First-principles data

According to DFT (r2SCAN), boron at an interstitial site (B_i) in ferroelectric orthorhombic HfO2 (at the lowest point of the migration energy curve) (remark: a rival form or path lies close; not checked against measurements) has a lowest principal value of the elastic dipole tensor for q = +3, EF = E_VBM (positive = expansive) of 1.8 eV, an intermediate principal value of the force dipole tensor (elastic dipole, positive for dilation of the crystal) in the +3 charge state, EF at the valence band top of 14.3 eV and a highest elastic dipole principal value for the defect with charge +3, Fermi level at the top of the valence band (expansion positive) of 19.4 eV.
At the hybrid DFT (HSE06) level, interstitial Pt in α-Al2O3 [R-3c] (in its lowest form at each charge) (remark: the supercell may bias an open shell's anisotropy; not checked against measurements) shows a lowest principal value of the elastic dipole tensor for q = +1, EF = E_VBM (positive = expansive) of 24.1 eV, an intermediate principal value of the force dipole tensor (elastic dipole, positive for dilation of the crystal) in the +1 charge state, EF at the valence band top of 31.1 eV and a highest elastic dipole principal value for the defect with charge +1, Fermi level at the top of the valence band (expansion positive) of 46.3 eV.
At the DFT (r2SCAN) level, a carbon-vacancy complex (CSi–VSi) in diamond cubic Si [Fd-3m] (at the lowest point of the migration energy curve) (remark: a rival form or path lies close; this method missed its lab check) shows a lowest principal value of the elastic dipole tensor for q = -1, EF = E_VBM (positive = expansive) of -34.2 eV, an intermediate principal value of the force dipole tensor (elastic dipole, positive for dilation of the crystal) in the -1 charge state, EF at the valence band top of -18.3 eV and a highest elastic dipole principal value for the defect with charge -1, Fermi level at the top of the valence band (expansion positive) of -4.3 eV.
According to hybrid DFT (HSE06), an oxygen–vacancy defect pair (OP–VGa) in zinc-blende GaP [F-43m] (lowest formation energy configuration for each q) (remark: not checked against measurements) has an algebraically smallest eigenvalue of Pij, the elastic dipole tensor, in the 0 charge state (positive if the crystal expands) of -16.6 eV, an intermediate principal elastic dipole component, charge 0 (sign convention: positive = expansive) of -16.6 eV and a largest eigenvalue of the defect force-dipole tensor at charge 0 (positive when the defect expands the lattice) of -0.7 eV.
According to DD-r2SCAN, O on N's site next to interstitial H in wurtzite GaN [P63mc] (in its lowest form at each charge) (remark: the pair may not be bound; not checked against measurements) has a lowest principal value of the elastic dipole tensor for q = +2, EF = E_VBM (positive = expansive) of 3.0 eV, an intermediate principal value of the force dipole tensor (elastic dipole, positive for dilation of the crystal) in the +2 charge state, EF at the valence band top of 6.3 eV and a highest elastic dipole principal value for the defect with charge +2, Fermi level at the top of the valence band (expansion positive) of 10.8 eV.
According to DD-r2SCAN, an antimony-for-nitrogen substitution (SbN) in 2H-AlN (lowest formation energy configuration for each q) (remark: not checked against measurements) has an algebraically smallest eigenvalue of Pij, the elastic dipole tensor, in the 0 charge state (positive if the crystal expands) of 30.8 eV, an intermediate principal elastic dipole component, charge 0 (sign convention: positive = expansive) of 34.3 eV and a largest eigenvalue of the defect force-dipole tensor at charge 0 (positive when the defect expands the lattice) of 34.3 eV.
According to DFT (PBEsol), a boron–vacancy defect pair (BSi–VSi) in 4H-SiC (at the lowest point of the migration energy curve) (remark: a rival form or path lies close; the supercell may bias an open shell's anisotropy; not checked against measurements) has an algebraically smallest eigenvalue of Pij, the elastic dipole tensor, in the 0 charge state (positive if the crystal expands) of -34.7 eV, an intermediate principal elastic dipole component, charge 0 (sign convention: positive = expansive) of -15.8 eV and a largest eigenvalue of the defect force-dipole tensor at charge 0 (positive when the defect expands the lattice) of -7.9 eV.
According to hybrid DFT (HSE06), iridium at an interstitial site (Ir_i) in α-quartz SiO2 (lowest formation energy configuration for each q) (remark: the supercell may bias an open shell's anisotropy; not checked against measurements) has an algebraically smallest eigenvalue of Pij, the elastic dipole tensor, in the 0 charge state (positive if the crystal expands) of -1.3 eV, an intermediate principal elastic dipole component, charge 0 (sign convention: positive = expansive) of 2.8 eV and a largest eigenvalue of the defect force-dipole tensor at charge 0 (positive when the defect expands the lattice) of 17.8 eV.
At the DD-r2SCAN level, interstitial F next to interstitial F in diamond-cubic Ge [Fd-3m] (in its lowest form at each charge) shows an algebraically smallest eigenvalue of Pij, the elastic dipole tensor, in the 0 charge state (positive if the crystal expands) of 2.2 eV, an intermediate principal elastic dipole component, charge 0 (sign convention: positive = expansive) of 2.5 eV and a largest eigenvalue of the defect force-dipole tensor at charge 0 (positive when the defect expands the lattice) of 19.4 eV.
At the DFT (r2SCAN) level, a carbon–oxygen defect pair (CN–ON) in zinc-blende BN (lowest formation energy configuration for each q) (remark: not checked against measurements) shows a lowest principal value of the elastic dipole tensor for q = +1, EF = E_VBM (positive = expansive) of 1.9 eV, an intermediate principal value of the force dipole tensor (elastic dipole, positive for dilation of the crystal) in the +1 charge state, EF at the valence band top of 7.3 eV and a highest elastic dipole principal value for the defect with charge +1, Fermi level at the top of the valence band (expansion positive) of 8.9 eV.
According to hybrid DFT (HSE06), indium at an interstitial site (In_i) in cuprite Cu2O (at the lowest point of the migration energy curve) (remark: a rival form or path lies close; not checked against measurements) has a lowest principal value of the elastic dipole tensor for q = +1, EF = E_VBM (positive = expansive) of 16.7 eV, an intermediate principal value of the force dipole tensor (elastic dipole, positive for dilation of the crystal) in the +1 charge state, EF at the valence band top of 16.8 eV and a highest elastic dipole principal value for the defect with charge +1, Fermi level at the top of the valence band (expansion positive) of 21.4 eV.
At the DFT (r2SCAN) level, a zirconium-for-yttrium substitution (ZrY) in bixbyite Y2O3 (lowest formation energy configuration for each q) (remark: the supercell may bias an open shell's anisotropy; not checked against measurements) shows an algebraically smallest eigenvalue of Pij, the elastic dipole tensor, in the 0 charge state (positive if the crystal expands) of -6.2 eV, an intermediate principal elastic dipole component, charge 0 (sign convention: positive = expansive) of -3.5 eV and a largest eigenvalue of the defect force-dipole tensor at charge 0 (positive when the defect expands the lattice) of -3.5 eV.
According to DD-r2SCAN, a lithium-for-zirconium substitution (LiZr) in monoclinic ZrO2 (lowest formation energy configuration for each q) (remark: not checked against measurements) has a lowest principal value of the elastic dipole tensor for q = -3, EF = E_VBM (positive = expansive) of 1.7 eV, an intermediate principal value of the force dipole tensor (elastic dipole, positive for dilation of the crystal) in the -3 charge state, EF at the valence band top of 2.1 eV and a highest elastic dipole principal value for the defect with charge -3, Fermi level at the top of the valence band (expansion positive) of 15.2 eV.
According to DFT (r2SCAN), hydrogen at an interstitial site (H_i) in B4 ZnO (lowest formation energy configuration for each q) (remark: not checked against measurements) has a lowest principal value of the elastic dipole tensor for q = +1, EF = E_VBM (positive = expansive) of 8.6 eV, an intermediate principal value of the force dipole tensor (elastic dipole, positive for dilation of the crystal) in the +1 charge state, EF at the valence band top of 9.0 eV and a highest elastic dipole principal value for the defect with charge +1, Fermi level at the top of the valence band (expansion positive) of 9.0 eV.
According to hybrid DFT (HSE06), C on O's site next to N on O's site in HfZrO4 [Pc] (an ordered alloy, in its lowest form at each charge) (remark: the supercell may bias an open shell's anisotropy; not checked against measurements) has an algebraically smallest eigenvalue of Pij, the elastic dipole tensor, in the 0 charge state (positive if the crystal expands) of -11.4 eV, an intermediate principal elastic dipole component, charge 0 (sign convention: positive = expansive) of 8.2 eV and a largest eigenvalue of the defect force-dipole tensor at charge 0 (positive when the defect expands the lattice) of 17.7 eV.
At the hybrid DFT (HSE06) level, a copper–vacancy defect pair (CuGa–VAs) in zinc-blende GaAs [F-43m] (lowest formation energy configuration for each q) shows a lowest principal value of the elastic dipole tensor for q = -1, EF = E_VBM (positive = expansive) of -12.4 eV, an intermediate principal value of the force dipole tensor (elastic dipole, positive for dilation of the crystal) in the -1 charge state, EF at the valence band top of -5.1 eV and a highest elastic dipole principal value for the defect with charge -1, Fermi level at the top of the valence band (expansion positive) of -1.6 eV.